Computed values

At the r²SCAN+rVV10 level, P1 Sc1 Se4 (P-1) shows a field gradient Vzz (Sc) of -1.58 ×10²¹ V/m², a field gradient's asymmetry (Sc) of 0.81, a quadrupole coupling size (Sc) of 8.43 MHz, a highest NQR line (Sc) of 1.68 MHz, a field gradient Vzz (P) of -1.19 ×10²¹ V/m² and a field gradient's asymmetry (P) of 0.29.

At the r²SCAN+rVV10 level, Ba2 Sb1 (I4/mmm) shows a bulk modulus of 26 GPa.

According to r2SCAN, La3 Sc2 (R-3m) has an elastic constant (C11) of 61.9 GPa, an elastic constant (C12) of 14.7 GPa, an elastic constant (C13) of 13.2 GPa, an elastic constant (C33) of 69.6 GPa, an elastic constant (C44) of 20.8 GPa and an elastic constant (C14) of -12.1 GPa.

According to r2SCAN, NaAm(CO3)2 (Pmc21) has an electrons per atom (filled shells, O 2p) of 4.7 and a band centre from the valence band top (filled shells, O 2p) of -4.52 eV.

At the r²SCAN+rVV10 level, RbLiSnSb2 (I-4m2) shows an absorption of a small sphere in water (400 to 700 nm) of 6.1 μm²/μm³ and an absorption of a small sphere in water (700 to 1350 nm) of 2.2 μm²/μm³.

According to r²SCAN+rVV10, Bi4 La5 S1 (Immm) has an electrons per atom (filled shells, La 5d) of 2.0, an electrons per atom (filled shells, La 4f) of 0.2, a band centre from the Fermi level (filled shells, La 4f) of -1.71 eV, an electrons per atom (filled shells, Bi 6s) of 1.6, a band centre from the Fermi level (filled shells, Bi 6s) of -10.65 eV and an electrons per atom (filled shells, Bi 6p) of 3.7.

According to r²SCAN+U, Ag3 Cl2 F6 Pu1 (C2/m) has a net moment of 0.3 μB/atom.

At the r2SCAN level, AgAu7Ga2Sb2 (I4/mmm) shows a mean interband ε2 from 800 to 2500 nm of 53.

At the r2SCAN level, Ag1 Cu3 (P21/m) shows a nearest neighbours (Cu–Cu) of 2.47 Å and a nearest neighbours (Cu–Ag) of 2.68 Å.

According to r2SCAN, Ca2 In1 Ni16 (R3m) has a states at the Fermi level of 1.07 per eV per atom.

At the r2SCAN level, Zr2Nb3Ru (P63/mmc) shows a states at the Fermi level of 0.60 per eV per atom.

At the r2SCAN level, Ca2 Hf1 O6 Zr1 (P21/c) shows a mean Bader charge (Ca) of 1.60 e, a mean Bader charge (Hf) of 2.69 e, a mean Bader charge (Zr) of 2.65 e and a mean Bader charge (O) of -1.42 e.

According to r2SCAN, K1 O2 Yb1 (P63/mmc) has a field gradient Vzz (K) of -4.80 ×10²¹ V/m², a field gradient's asymmetry (K) of 0.00, a quadrupole coupling size (K) of 6.99 MHz, a highest NQR line (K) of 3.50 MHz, a field gradient Vzz (O) of 0.73 ×10²¹ V/m² and a field gradient's asymmetry (O) of 0.00.

At the r2SCAN level, Nd2 Ni7 P4 (Pmn21) shows an energy of formation of -0.9 eV/atom.

At the r2SCAN level, Ag1 Ni4 Pt5 (P4/mmm) shows a unscreened plasma energy of free electrons of 6.16 eV, a least unscreened plasma energy over polarisations of 4.69 eV, a plasmonic quality −ε1/ε2 at 633 nm of 0.69, a sunlight absorbed by an opaque piece of 27 %, a daylight through a 10 nm film of 20 % and a width of hyperbolic range of 0.00 eV.

According to r2SCAN, Cu1 Ga2 Zr1 (P4/mmm) has a unscreened plasma energy of free electrons of 5.11 eV, a least unscreened plasma energy over polarisations of 4.85 eV, a lowest plasmon of 14.95 eV, a sunlight absorbed by an opaque piece of 46 %, a daylight through a 10 nm film of 23 % and a width of hyperbolic range of 0.00 eV.

At the r2SCAN level, Er4Rh7Ge6 (Im-3m) shows an electrons per atom (filled shells, Er 5d) of 2.1, a band centre from the Fermi level (filled shells, Er 5d) of -3.16 eV, an electrons per atom (filled shells, Rh 4d) of 8.3, a band centre from the Fermi level (filled shells, Rh 4d) of -2.72 eV, an electrons per atom (filled shells, Ge 4s) of 1.3 and a band centre from the Fermi level (filled shells, Ge 4s) of -9.15 eV.

According to r²SCAN+rVV10, GaH2P3O10·2H2O (P2/c) has a hole density of states mass of 7.6 m_e, an effective density of valence states at 300 K of 5.3e+20 per cm³ and a distance to the next valence band of 0.00 eV.

At the HSE06 level, Co1 Rb1 S3 Sc1 (P21/m) shows a theoretical least direct gap of 2.74 eV.

At the r²SCAN+U level, Fe1 Li1 O4 Si1 (Pc) shows a mean Bader basin volume (Li) of 3.1 Å³, a mean Bader basin volume (Fe) of 9.7 Å³, a mean Bader basin volume (Si) of 2.8 Å³ and a mean Bader basin volume (O) of 16.9 Å³.

According to r2SCAN, Au1 La1 Mg1 Sn1 (F-43m) has a nearest neighbours (La–Au) of 3.19 Å, a nearest neighbours (La–Sn) of 3.19 Å and a nearest neighbours (Mg–Au) of 3.19 Å.

At the r²SCAN+SOC level, Fe1 Rh1 Zr2 (P4/mmm) shows a magnetic anisotropy constant of -0.28 MJ/m³, a magnetic anisotropy energy of -0.12 meV per magnetic atom and a spin magnetisation of 0.15 T.

At the r2SCAN level, SrTaO2N (Cc) shows an energy of formation of -2.7 eV/atom.

According to r2SCAN, Sc2GeSe (Pmmn) has a mean Bader charge (Sc) of 1.62 e, a mean Bader charge (Ge) of -1.83 e and a mean Bader charge (Se) of -1.41 e.

According to r²SCAN+rVV10 shifted to the HSE06 gap, Ba1 Se12 Sr3 Zr4 (Pm) has a refractive index at long wavelengths of 2.90, an electronic permittivity of 8.38, a refractive index at 589 nm of 3.45, a birefringence at long wavelengths of 0.223, a birefringence at 589 nm of 0.623 and an onset of direct absorption at 1 per μm of 1.51 eV.

According to r2SCAN, Au3 Mn2 Pd2 (C2/m) has a plasma frequency of 4.06 eV, a rms Fermi velocity of 6.08 ×10⁵ m/s, a resistivity times mean free path of 19.2 ×10⁻¹⁶ Ω m², a lowest plasma frequency of 3.60 eV, a highest plasma frequency of 4.61 eV and a resistivity times mean free path along best axis of 15.9 ×10⁻¹⁶ Ω m².

According to r²SCAN+rVV10, Au1 Se1 Te2 (C2/m) has a field gradient Vzz (Te) of -10.6 ×10²¹ V/m², a field gradient's asymmetry (Te) of 0.65, a field gradient Vzz (Se) of 30.6 ×10²¹ V/m² and a field gradient's asymmetry (Se) of 0.46.

According to r2SCAN, Mg1 Sn3 (Pm-3m) has an energy of formation of 0.1 eV/atom.

According to r2SCAN, As2 Ni1 Zr2 (P63/mmc) has an electrons per atom (filled shells, As 4p) of 3.8 and a band centre from the Fermi level (filled shells, As 4p) of -4.53 eV.

According to r2SCAN, Lu3CdN (Pm-3m) has an electrons per atom (filled shells, N 2p) of 4.1 and a band centre from the Fermi level (filled shells, N 2p) of -4.22 eV.

At the r²SCAN shifted to the HSE06 gap level, Ba2ScNbS6 (R-3m) shows a refractive index at long wavelengths of 3.13, an electronic permittivity of 9.79, a refractive index at 589 nm of 3.17, a birefringence at long wavelengths of 0.052, a birefringence at 589 nm of 0.556 and an onset of direct absorption at 1 per μm of 1.12 eV.

At the r²SCAN shifted to the HSE06 gap level, Cu1 Hf1 K1 S3 (Cmcm) shows a refractive index at long wavelengths of 2.54, an electronic permittivity of 6.45, a refractive index at 589 nm of 2.77, a birefringence at long wavelengths of 0.360, a birefringence at 589 nm of 0.511 and an onset of direct absorption at 1 per μm of 1.71 eV.